{"formula": "amorphous indium gallium zinc oxide with an atomic ratio of In:Ga:Zn = 1:4:1", "case": "O atom (bonded to 3 Ga; 2.72 Å from the defect) at interstitial H (charge -1; as a hydroxyl; nearest metals Ga at 2.4 Å, Ga at 2.5 Å, Ga at 2.6 Å, Ga at 3.0 Å and In at 3.1 Å)", "xc": "r2SCAN meta-GGA", "remark": "not checked against measurements; a learned potential made the glass; metals trap two of the electrons, and in HSE06 such forms are almost never as stable as charge +1; without the cell's charged background, about 0.2 eV higher per unit of positive charge; with the core hole its sign may differ", "initial-state contribution to the O 1s binding energy shift from the average over O atoms in the defect-free film [eV]": 0.13, "O 1s binding energy shift in the initial-state approximation, relative to the same atom without the defect [eV]": 0.47}